Calculations on Ag3CaLi2 (P-3m1) with PET-OMat-S (machine-learned potential) yield a volume of 20.2 Å3/atom.
Calculations on MoRuAl4 (Cmmm) with PET-OMAD-S (machine-learned potential) yield a volume of 14.3 Å3/atom.